Calculated properties

1. BaIn$_{6}$Sn in P4/mmm, No. 123: r2SCAN calculated density 6.48 g/cc, energy relative to competing phases 28 meV atom⁻¹, cohesion energy 2.76 eV per atom, electronic DOS g(E$_{F}$) 0.39 per eV per atom
2. Fd-3m MgSc2S4(100) on Pnma Ca2Ge(001), fit 2: r²SCAN+rVV10 with HSE06 band edges valence band offset (MgSc$_{2}$S$_{4}$ relative to Ca$_{2}$Ge) -2.39 eV, conduction band offset (MgSc$_{2}$S$_{4}$ relative to Ca$_{2}$Ge) -0.477 eV
3. Ag (100)/VN (100) interface: r²SCAN+rVV10 interface separation energy 1.50 J/m2, shortest interfacial contact distance 2.38 angstrom, ΔΦ (Ag relative to VN) 0.506 eV
4. GaGeSe in R$\bar{3}$m, No. 166: r²SCAN+rVV10 magnetization M 0.00 μ_B/atom
5. two-layer SrCl$_{2}$O$_{4}$ slab: r²SCAN+rVV10 (remark: this method failed a lab check: normal stiffness) normal stiffness 59.5 GPa/nm
6. NbNi/ZrO$_{2}$ stack: r2SCAN (remark: a learned potential made the glass; this method failed a lab check: effective work function on HfO₂) Φ$_{m}$,eff 4.01 eV
7. SrNb$_{2}$O$_{6}$ (101)/CdAs$_{2}$ (110) interface: r²SCAN+rVV10 interface separation energy 0.467 J/m2, shortest interfacial contact distance 2.23 angstrom, interfacial dipole 0.159 eV
8. TmAu (110)/hexagonal CdS (11$\bar{2}$0) interface: r²SCAN+rVV10 shortest interfacial contact distance 2.69 angstrom, interfacial dipole -0.715 eV
9. Sc$_{2}$O$_{3}$ (100)/rhombohedral Al$_{2}$O$_{3}$ (01$\bar{1}$2) interface: r²SCAN+rVV10 interface separation energy 1.64 J/m2, shortest interfacial contact distance 1.72 angstrom, interfacial dipole -1.18 eV
10. I-42d ZnCN2(110) on Fd-3m Si(111): r²SCAN+rVV10 shortest interfacial contact distance 1.84 angstrom
11. CsPbCl$_{3}$ (100)/Ar (100) interface: r²SCAN+rVV10 interface separation energy 0.0976 J/m2, shortest interfacial contact distance 3.83 angstrom, interfacial dipole 0.0140 eV
12. tetragonal PbTiO$_{3}$ (100)/Sc$_{2}$Te$_{3}$ (001) interface: r²SCAN+rVV10 interface separation energy 0.849 J/m2, shortest interfacial contact distance 1.96 angstrom, interfacial dipole -1.34 eV